| crystal | symmetry | system | method | remark | result |
|---|---|---|---|---|---|
| amorphous SiO₂ with 4.1×10¹⁴ OH/cm² | - | reaction O-H* + Ru(tmm)(CO)3 → O-Ru(CO)3(tmm·H)* (Ru(tmm)(CO)3 = tricarbonyl(trimethylenemethane)ruthenium) at a full inhibitor layer of butanoic acid (bound by nPrCOOH + OH* → C4H7O2* + H2O; 3.4 per nm²), less one molecule per cell,, 1.45 nm² of surface per supercell | ωB97M-V//r2SCAN+rVV10 | not checked against measurements; one patch of a glass that a learned potential made; the slab has a lower form | adsorbed-product state energy with respect to the isolated reactants -0.91 eV |
| the fcc Cu(111) / 3 atomic planes of Ta-terminated WC-type TaN(0001) / fcc Cu(111) junction | - | listed from the bottom up, matched at 4:3:4 surface cells, strained by up to 0.4%, each crystal's close-packed rows turned from the last one's by 30° then 30°, the two leads twinned | DFT-r2SCAN | an idealized interface | spacing between the terminal TaN plane and the first plane of the upper Cu 2.31 Å; shortest N–Cu interatomic distance at the upper Cu/TaN interface 3.82 Å; shortest Ta–Cu interatomic distance at the upper Cu/TaN interface 2.54 Å |
| fragmentation of surface-bound CH₂C(C)NH₂ into surface-bound CH₂CC and NH₂ on the (001) face of beta-Mo₂N terminated by molybdenum and nitrogen | - | - | RPBE//rev-vdW-DF2 | not checked against measurements; the program warned about an electronic state | reaction energy relative to isolated adsorbed species, without coadsorbate interactions -0.38 eV |
| silicon nitride | - | recoil event initiated on the nitrogen sublattice, β-Si₃N₄ lattice, recoil atom on a C3 axis with 3 Si nearest neighbors, 182-atom box at 0 K, launched along [0.03 -0.27 0.24 1], 41° off head-on with a bonded neighbor, launch line missing the N atom 2.7 Å ahead by 0.9 Å | r2SCAN molecular dynamics | - | peak displacement of the struck atom (11.9 eV recoil) 1.19 Å; peak displacement of the struck atom (14.3 eV recoil) 1.37 Å; peak displacement of the struck atom (15.7 eV recoil) 1.55 Å; peak displacement of the struck atom (17.2 eV recoil) 2.25 Å |
| diamond cubic Si | Fd-3m | Ga on Si's site next to interstitial C, charge 0, spin 1/2, about C2v symmetry, nucleus: Si with 1 C at 1.82 Å and 3 Si at 2.33 to 2.46 Å, 1.82 Å from the atom with the most spin, mean of 2 alike | DD-PBE0 on HSE06 geometries | - | local spin population from Voronoi analysis 0.016 electrons |
| InGaZnO₄ (amorphous, low density, 5.24 g/cm³) | - | Zn atom (neighbours O at 1.85, 1.86 and 1.90 Å; nearest metal Ga at 3.10 Å; 2.3 Å from the defect) at an O vacancy (charge +2; the missing O was bonded to 2 Ga and 1 Zn; nearest metals Zn at 2.3 Å, Ga at 2.5 Å, Ga at 2.7 Å, In at 3.3 Å and Ga at 3.8 Å) | HSE06 ΔSCF on r2SCAN geometries | not checked against measurements; a learned potential made the glass; includes a lasting rearrangement of the glass; without the cell's charged background, about 0.2 eV higher per unit of positive charge | Zn 2p core-level shift (CLS) from the mean Zn binding energy in the pristine film 0.57 eV |
| wurtzite AlN with Ca on 12.5% of the cation sites and Ge on 12.5% of the cation sites | - | stress-free, one quasi-random Al36Ca6Ge6N48 cell, single domain | DFT-HSE06 | the same calculation in r2SCAN+rVV10 missed its lab check | piezoelectric tensor component d33 6.0 pm/V; piezoelectric tensor component d31 -2.5 pm/V; piezoelectric tensor component d15 -3.7 pm/V; d33,f (clamped film, along c) 4.28 pm/V |
| layered hexagonal (held flat) AlN with Zn on 8.33% of the cation sites and Si on 8.33% of the cation sites | - | clamped to the wurtzite phase's (0001) plane at +1% biaxial strain, one quasi-random Al40Zn4Si4N48 cell | r2SCAN+rVV10 | not checked against measurements | energy above the wurtzite film 383.6 meV per formula unit |
| Hf(OMe)4 adsorbed on diamond(100)-(2×1), with one H on each dimer atom | - | molecular adsorption, coverage 0.99 nm⁻² | r2SCAN+rVV10 | - | energy cost of deforming the surface to its adsorbed geometry 0.00 eV; adsorbate contribution to the deformation energy 0.08 eV; interaction energy between the deformed adsorbate and the deformed surface -0.63 eV; change in nonlocal dispersion energy on adsorption -0.48 eV |
| ligand substitution reaction [Ru(H₂O)₆]³⁺ + C₃H₄N₂ → [Ru(C₃H₄N₂)(H₂O)₅]³⁺ + H₂O in water | - | ligand, in any protonation state: pyrazole | LC-ωPBE-D3(BJ)/SMD//B3LYP-D4 with no outer waters | the same calculation in ωB97M-V/SMD missed its lab check; the method's mean absolute error on like measurements is 8.8 log units | log10 of the stability constant at 25 °C 10.7 |
| Cl₂/Co(0001), clean surface | - | coverage 1.19 per nm², reacted: split into 2 × Cl (on Co), 1 Cl-Cl bond opened | vdW-DF2 | - | shortest interfacial Cl-Co bond, adsorbate Cl to substrate Co 2.43 Å |
| gas-phase dissociative ionization e⁻ + HfI(NMe2) → Hf(NMe2)⁺ + I + 2 e⁻ | - | - | B2GP-PLYP-D3(BJ)//ωB97X-D3(BJ) | not checked against measurements | thermochemical reaction threshold ΔE(0 K) 9.65 eV |
| amorphous Al₂O₃ with 7.2×10¹⁴ OH/cm² | - | reaction [C5H7O2]* + Ru(tmm)(CO)3 → [C5H7O2]Ru(tmm)(CO)2* + CO (Ru(tmm)(CO)3 = tricarbonyl(trimethylenemethane)ruthenium) at a full inhibitor layer of acetylacetone (enol) (bound by Hacac + OH* → C5H7O2* + H2O; 3.6 per nm²), less one molecule per cell,, 1.11 nm² supercell, gas pressure 10 Pa | transition-state theory on ωB97M-V//r2SCAN+rVV10 | not checked against measurements; an unconfirmed saddle; one patch of a glass that a learned potential made; the slab has a lower form; with estimated vibrations | log₁₀ of the net reaction rate per surface site (s⁻¹) at 150 °C, side reactions ignored -17.2; log₁₀ of the net reaction rate per surface site (s⁻¹) at 250 °C, side reactions ignored -14.2; log₁₀ of the net reaction rate per surface site (s⁻¹) at 350 °C, side reactions ignored -12.2 |
| t-HfO₂ (110) slab in vacuum (P42/nmc, 6 cation layers) | - | indexed with a = 3.6 Å, b = 3.6 Å, c = 5.2 Å, clean (1×2) slab, symmetry fixed | PBEsol on r2SCAN+rVV10 geometries | not checked against measurements; keeps its phase only while its symmetry is held | surface energy per unit area (mean of both faces) 1.81 J/m2; energy difference E − Em (m: bulk monoclinic P21/c phase) 625.6 meV per cation; abs. face-to-face vacuum-level offset 0.00 eV |
| a-In–Ga–Zn–O with cation ratio In:Ga:Zn = 2:2:1 | - | O atom (bonded to 3 In and 1 Zn at 1.99 to 2.17 Å), quenched structure 6, no defects | DFT-r2SCAN | such values missed their lab check; a learned potential made the glass | ¹⁷O QCC (C_Q) 1.95 MHz; quadrupole asymmetry parameter η 0.54 |
| lone Ca atom on a substrate-free pristine 1H-MoS₂ single layer | - | - | r2SCAN+rVV10 | not checked against measurements; assumes that the spin changes freely | Eb for penetration through the sheet, from the landing site 6.45 eV |
| gallium(III) nitride | - | nitrogen self-interstitial (Nᵢ), in the q = +3 charge state | DFT-r2SCAN | such values missed their lab check, which had only other elements | Ga 2p initial-state CLS (binding-energy scale, perfect-crystal reference) of one atom at a distance of 2.3 Å from the defect centre 1.85 eV; mean initial-state Ga 2p binding energy shift of 2 atoms at 2.5 Å from the defect centre, relative to the pristine crystal 2.13 eV; mean initial-state Ga 2p binding energy shift of 2 atoms at 3.0 Å from the defect centre, relative to the pristine crystal 1.02 eV; Ga 2p initial-state CLS (binding-energy scale, perfect-crystal reference) of one atom at a distance of 3.2 Å from the defect centre 1.87 eV; Ga 2p initial-state CLS (binding-energy scale, perfect-crystal reference) of one atom at a distance of 3.3 Å from the defect centre 1.05 eV |
| an isolated pair of neutral As and Cd atoms | - | lowest electronic state found, relative to the separate atoms | scalar-relativistic MP2 | not checked against measurements | V(r = 2.4 Å) 0.376 eV; V(r = 2.6 Å) 0.152 eV |
| non-crystalline Ga-Zn oxide of metal composition Ga:Zn = 5:1 | - | Ga atom (bonded to 4 O; 3.77 Å from the defect) at an O vacancy holding two H (charge +2; as one H on metal and a hydroxyl; the missing O was bonded to 3 Ga; nearest metals Ga at 1.8 Å, Ga at 1.9 Å, Ga at 2.2 Å, Ga at 3.4 Å and Ga at 3.7 Å) | DFT-r2SCAN | not checked against measurements; a learned potential made the glass; without the cell's charged background, about 0.2 eV higher per unit of positive charge; with the core hole its sign may differ | initial-state ΔBE(Ga 1s) vs. the Ga mean in the defect-free film 0.17 eV; initial-state contribution to the Ga 1s binding energy shift, referenced to the same atom with no defect present 0.02 eV |
| the reaction Rh(hfac)* → Rh(CF3C(O)CC(CF3)O)* + H* on Rh(111) | - | hfac: hexafluoroacetylacetonate | optB88-vdW//rev-vdW-DF2 | the same calculation in rev-vdW-DF2 missed its lab check | forward activation barrier from the adsorbed reactant 1.14 eV |
| amorphous In-Ga-Zn oxide (In:Ga:Zn = 2:1:3) | - | O atom (bonded to 1 In and 3 Zn; 2.84 Å from the defect) at an O vacancy (charge +2; the missing O was bonded to 1 In, 1 Ga and 2 Zn; nearest metals Zn at 1.8 Å, In at 2.1 Å, Zn at 2.5 Å, Ga at 2.7 Å and Zn at 3.1 Å) | LAK on r2SCAN geometries | such values missed their lab check; a learned potential made the glass; includes a lasting rearrangement of the glass | ¹⁷O QCC (C_Q) -3.93 MHz |
| the gas-phase dissociative ionization e⁻ + MgFCl → MgF + Cl⁺ + 2 e⁻ | - | - | PBE0-D3(BJ)//ωB97X-D3(BJ) | not checked against measurements | thermochemical reaction threshold ΔE(0 K) 17.57 eV |
| the reaction cyclo[CH2CH2CH2CH2CH2CH2]* → cyclo[CH2CH2CH2CH2CH2CH]* + H* on Al-terminated γ-TiAl(110) | - | - | harmonic transition-state theory on rev-vdW-DF2 | this method missed its lab check on barriers; a lower minimum than the products' lies just after the saddle | log10 of the reverse reaction rate per site in s⁻¹ at unit coverages and 300 °C 2.5 |
| 3C-SiC | F-43m | Nb on C's site | DFT-HSE06 | a charge may not be stable | FWHM at 300 K of the luminescence from electron capture by a centre of charge +2 0.41 eV |
| monoclinic zirconium dioxide | - | mercury substitutional on zirconium (Hg_Zr), total magnetic moment 1 μB for q = +1 and 0 μB for q = 0, metastable configuration at q = +1 | DD-r2SCAN | such values missed their lab check | vertical emission energy for radiative capture of an electron by the defect in charge state +1 3.71 eV; vertical optical transition energy for electron ionization at q = 0 5.62 eV |
| electron-induced dipolar dissociation of gaseous CoF₂ into F⁻ and CoF⁺ | - | - | ωB97M-V//ωB97X-D3(BJ) | not checked against measurements | thermochemical reaction threshold ΔE(0 K) 10.62 eV |
| a-In–Ga–Zn–O with cation ratio In:Ga:Zn = 1:2:1 | - | Ga atom (bonded to 4 O; 2.47 Å from the defect) at interstitial H (charge -1; as a hydroxyl; nearest metals Zn at 2.3 Å, Zn at 2.4 Å, Ga at 2.5 Å, In at 2.7 Å and In at 3.0 Å) | HSE06 on r2SCAN geometries | such values missed their lab check; a learned potential made the glass; metals trap two of the electrons, and in HSE06 such forms are almost never as stable as charge +1 | gallium-71 quadrupolar coupling C_Q -14.4 MHz |
| H₃O⁺-mediated Si–C bond hydrolysis in SiF₃–CH₃ (low-k SiCOH cluster model) in aqueous solution | - | no further explicit waters, etchant at 1 mol/L, direct path with no adduct | DLPNO-CCSD(T)/CBS//B3LYP-D4 plus ωB97M-V/SMD solvation | this method missed its lab check; with so few waters the separated reactants lie too high, so the etchant seems too reactive | relative Gibbs energy of the pre-reactive complex (25 °C, separated reactants as zero) 27.3 kJ mol⁻¹; Gibbs energy of the transition state relative to the separated reactants (Si-O forms, Si-C breaks and H transfer, 25 °C) 199.8 kJ/mol; relative Gibbs energy of the post-reaction complex (25 °C, separated reactants as zero) 41.2 kJ mol⁻¹ |
| bare C54-TiSi2(001) | - | S atom (bonded to 2 C, and to Ti of the surface) of intact adsorbed thiophene, coverage 0.64 per nm² | r2SCAN on r2SCAN+rVV10 geometries | the thin slab distorts; the surface is metastable, as it has a lower form | S Bader charge (ground state) -0.13 e; Bader charge on core-ionised S, counting the hole's positive charge -0.17 e; adsorbate Bader electron gain in the core-hole state (overstates charge transfer) 0.73 |
| coherently strained Ni on Al(111) | - | - | RPBE | the same calculation in r2SCAN+rVV10 missed its lab check on wetting | wetting energy per atom for monolayer 1 (relative to unstrained bulk metal, negative if wetting is favorable) 0.00 eV; formation energy per atom of monolayer 2 relative to the unstrained bulk metal 0.48 eV; formation energy per atom of monolayer 3 relative to the unstrained bulk metal 0.25 eV; change in surface energy on adding the first monolayer, relative to the bulk metal 0.00 J/m2; binding energy per atom of the first monolayer relative to free atoms (positive = bound) 4.13 eV; energy per atom to bury the first monolayer beneath the top substrate layer -0.72 eV |
| C interstitial near the SiO₂/4H-SiC(11̄00) interface | - | 0.2 Å into the 4H-SiC from interface 1, bonded to 1 C + 1 O at charge +2, bonded to 1 C + 1 O + 1 Si at charge -4 | DFT-HSE06 | one site in one model; its depth differs with its charge; this method missed its lab check | C1̄3 isotropic hyperfine constant (A_iso) on the maximum-spin atom, charge state -1 349.3 MHz |
| gas-phase reaction [Sn(NEt2)2]2 → 2 Sn(NEt2)2 | - | - | ωB97M(2)//PBE0-D3(BJ) | not checked against measurements | heat of dissociation at 298 K 132.6 kJ mol⁻¹ |